Calculated properties

Q: What does r2SCAN+rVV10 give for a Pd2Ge(101) slab in I4/mmm, No. 139 (13.3 Å thick film)?
A: The work function is 4.57 eV.

Task: estimate the MS-PBEl result for Sb_Si in TiRuSi in Pnma, No. 62 (12.5% Sb doping).
Answer: density of states within about 0.4 eV of the Fermi level 0.462 states/eV per atom

Task: estimate the r2SCAN result for neutral V_La (site 1 of 3) in La5Si2Sb in Fmmm, No. 69 (supercell of 32 atoms) (remark: doubtful: the cells may differ in a second way, such as a distortion that only some of them made, so their differences needn't come from the stated change).
Answer: density of states within about 0.4 eV of the Fermi level 1.084 states/eV per atom

Task: estimate the HSE06 result for Sn_Ti in Ti3Zn3N in Fd-3m, No. 227 (site fraction 1/12).
Answer: density of states within about 0.4 eV of the Fermi level 0.440 states/eV per atom

Task: estimate the SOGGA result for a (10-10)-oriented film of FeGa2Al6 (around 12 Å in thickness, indices relative to the ordered structure's axes, outermost Al exchanged for Tl).
Answer: work function 4.09 eV

Q: What does LDA give for a TiCrIrZn(110) slab in F-43m, No. 216 (10.7 Å thick film)?
A: The work function is 4.89 eV.

Q: What does r2SCAN give for an Ag3Sn(100) slab in Imm2, No. 44 (6.3 Å thick film)?
A: The surface energy is 0.65 J/m2.

Task: estimate the r2SCAN+rVV10 result for MnPtSe4 in P2/m, No. 10.
Answer: shear modulus (Hill average) 18.57 GPa, Young's modulus (Hill average) 47.21 GPa, largest spin moment on one atom 3.477 μB and Poisson's ratio (Hill average) 0.271

Task: estimate the HSE12 result for a Ti4MoCo3(110) slab in P4/mmm, No. 123 (10.7 Å thick film).
Answer: work function 4.39 eV

Task: estimate the PBEsol result for a (100) film of TiPd2Sn (about 8 Å thick ({110} on the underlying tetragonal axes), with Ni for the outermost Pd).
Answer: density of states within about 0.2 eV of the Fermi level 0.948 states/eV per atom, spin polarisation near the Fermi level 3.46 % and largest spin moment on one atom 0.928 μB

Task: estimate the PBEsol result for Rb substituting for Na in Na2RuF6 in P-31m (1 in 6).
Answer: density of states within about 0.4 eV of the Fermi level 0.444 states/eV per atom, spin polarisation near the Fermi level -99.43 %, net spin moment of the cell 6 μB and largest spin moment on one atom 1.248 μB

Q: What does HISS give for a Ca2Pd3Sb2(100) slab in C2/m, No. 12 (9.9 Å thick film)?
A: The calculated band gap is 0.00 eV.